Simulation summary

## Ga2AlAsSb2 (space group P3m1), +2.25% uniaxial strain along [0001]
DFT-LDA results
density of states within about 0.2 eV of the Fermi energy: 0.034 states/eV per atom
E(ε) − E(0): 4.380 meV atom⁻¹
σ (uniaxial, tension positive): 2.401 GPa

## ordered TiGa0.5Al1.5 (space group Cmmm)
HSE06 hybrid DFT results
density of states within about 0.2 eV of the Fermi energy: 0.293 states/eV per atom